| formula | symmetry | method | remark | bulk modulus B [GPa] |
|---|---|---|---|---|
| tetragonal Ag2CoAl3 | P4/mmm, No. 123 | PET-OMat-S (machine-learned potential) | - | 102 |
| cubic HfCo3B | Pm-3m, No. 221 | DFT-HSE06 | - | 245 |
| orthorhombic ZrWB4 | Immm, No. 71 | DFT-PBEsol | - | 295 |
| tetragonal AgHg2InTe4 | I-42m, No. 121 | DFT-PBEsol | - | 43 |
| tetragonal SrRhSi6 | P4/mmm, No. 123 | DFT-PBEsol | - | 109 |
| GeAs2 | Pa-3 | DFT-PBEsol | - | 69 |
| MgCdHgTe3 | P-4m2 | PET-OMAD-S (machine-learned potential) | - | 38 |
| Cs2MgCdAs2 | P-4m2 | BEEF-vdW | - | 16 |
| tetragonal LaCu3Si | P4mm, No. 99 | MACE-MPA-0 (machine-learned potential) | - | 88 |
| In5P3Sb2 | I-4m2 | PET-OMat-S (machine-learned potential) | - | 47 |
| HfRh2Fe | P4/mmm | DFT-HSE06 | not the ground state | 167 |
| rhombohedral TaNbMo2C3 | R3m, No. 160 | DFT-PBEsol | - | 290 |
| tetragonal ordered Ba0.5Sr1.5Zn | P4mm, No. 99 | DFT-PBEsol | - | 19 |
| tetragonal CaYTiPt2 | I-4m2, No. 119 | DFT-PBEsol | - | 98 |
| cubic HfSi | Fm-3m, No. 225 | DFT-PBEsol | - | 128 |
| tetragonal ScIn2Al | P4/mmm, No. 123 | DFT-HSE06 | - | 72 |
| monoclinic ZnBiS2Cl | C2/m, No. 12 | DFT-HSE06 | - | 42 |
| CdCoNiPb | F-43m | SevenNet-0 (machine-learned potential) | - | 110 |
| monoclinic V2TaC2 | C2/c, No. 15 | MACE-MPA-0 (machine-learned potential) | - | 262 |
| orthorhombic CaYC4 | Cmmm, No. 65 | DFT-r2SCAN | - | 91 |
| Mg3YZn4 | P4/mmm | PET-OMAD-S (machine-learned potential) | - | 56 |
| tetragonal Ti3Cu | P4/mmm, No. 123 | DFT-r2SCAN | - | 126 |
| KAlSbH | R3m | DFT-PBEsol | - | 28 |
| FeNiCo2Ge8 | Immm | DFT-HSE06 | - | 120 |